Computed values

Compound, Space group, System, Theory, Result
TaCo2Al, Fm-3m, "Ca substituting for Ta, 1 in 8", r²SCAN, density of states within about 0.4 eV of the Fermi energy 0.283 states/eV per atom; spin polarization around the Fermi energy 88.80 %; M_tot per cell 13 μ_B; largest local magnetic moment (spin contribution) 1.085 μ_B
ScRhPt2, P4/mmm, "Hf substituting for Sc, 1 in 8", SOGGA, density of states within about 0.4 eV of the Fermi energy 0.739 states/eV per atom